r2SCAN run on Y3Mg3IrCuGa (No. 174) finished: resistivity–mean free path product along the worst axis = 28.3 ×10⁻¹⁶ Ω m²